Calculated properties

Na2ZnSiS4 (space group #7)
functional: DFT (PBEsol)
formation energy: -0.96 eV per atom

rubidium auride (space group #221)
functional: DFT (r2SCAN)
formation energy: -0.30 eV per atom

FeRuOs4 (space group #187)
functional: DFT (r2SCAN)
formation energy: 0.06 eV per atom

K2LuScS4 (space group #13)
functional: hybrid DFT (HSE06)
formation energy: -1.99 eV per atom

palladium diselenide (space group #205)
functional: r2SCAN+rVV10
formation energy: -0.30 eV per atom

TiNbRu2 (space group #123)
functional: DFT (r2SCAN)
formation energy: -0.53 eV per atom

AcBiNb2O8 (space group #5)
functional: DFT (r2SCAN)
formation energy: -2.84 eV per atom

B1 rubidium fluoride
functional: r2SCAN+rVV10
formation energy: -2.92 eV per atom
experiment: formation enthalpy -549 kJ/mol (298 K)

HfTaPb5Te (space group #59)
functional: r2SCAN+rVV10
formation energy: -0.17 eV per atom

Ra2Mo3As3 (space group #187)
functional: r2SCAN+rVV10
formation energy: -0.72 eV per atom

K2(IO3)(NO3) (space group #146)
functional: DFT (r2SCAN)
formation energy: -0.97 eV per atom

Ag5Au3S4 (space group R-3m)
functional: DFT (r2SCAN)
formation energy: -0.15 eV per atom

Pb2ZnTeO6 (space group #160)
functional: DFT (r2SCAN)
formation energy: -1.30 eV per atom

Rb2PtSb2 (space group Cmcm)
functional: r2SCAN+rVV10
formation energy: -0.56 eV per atom

Na2B2O5 (space group #5)
functional: r2SCAN+rVV10
formation energy: -2.10 eV per atom

Sr2Mg3Ga5 (space group C222)
functional: DFT (r2SCAN)
formation energy: -0.43 eV per atom

LiZnSi (space group #187)
functional: r2SCAN+rVV10
formation energy: -0.19 eV per atom

Hf2SnN MAX phase
functional: DFT (r2SCAN)
formation energy: -1.10 eV per atom

NaScAs2O7 (space group C2), no spin
functional: DFT (r2SCAN)
formation energy: -2.12 eV per atom

AgTcO4 (space group Pmn21)
functional: DFT (r2SCAN)
formation energy: -1.20 eV per atom

PdICl (space group #14)
functional: r2SCAN+rVV10
formation energy: -0.49 eV per atom

Li2GeTe2 (space group P-3m1)
functional: r2SCAN+rVV10
formation energy: -0.64 eV per atom

chromium phosphide (space group #187)
functional: DFT (r2SCAN)
formation energy: -0.39 eV per atom
experiment: CrP (Pnma): formation enthalpy -106.7 kJ/mol, or -0.5529 eV/atom (298 K, relative to red phosphorus)

ordered LuSe0.75S0.25 (space group #166)
functional: DFT (r2SCAN)
formation energy: -1.84 eV per atom

Li2InPb (space group #123)
functional: DFT (PBEsol)
formation energy: -0.29 eV per atom

NaAgTe6 (space group #123)
functional: r2SCAN+rVV10
formation energy: -0.18 eV per atom

Hf2Nb3Ag (space group #123)
functional: DFT (r2SCAN)
formation energy: -0.01 eV per atom

LaPtSi3 (space group I4mm)
functional: DFT (PBEsol)
formation energy: -0.92 eV per atom

Mo3Re2C (space group #213)
functional: DFT (r2SCAN)
formation energy: 0.00 eV per atom

AuSnSb (space group #198), NSP calculation
functional: DFT (r2SCAN)
formation energy: -0.10 eV per atom

Rb2NbO3F (space group Cm)
functional: DFT (PBEsol)
formation energy: -2.60 eV per atom

La2IrI (space group #166)
functional: DFT-LDA
formation energy: -1.05 eV per atom